{"formula": "calcite CaCO3", "sg": "#167", "xc": "PBE0", "formation enthalpy [eV per atom]": -2.4, "observed": "formation enthalpy -1206.9 kJ/mol, or -2.5017 eV/atom (calcite)"}